Calculated properties

[PBE0-1/3+SOC] NaBrF₂ (space group P6₃/mmc) (remark: without LO-TO splitting): maximum zone-center phonon frequency (no LO-TO splitting) = 538 1/cm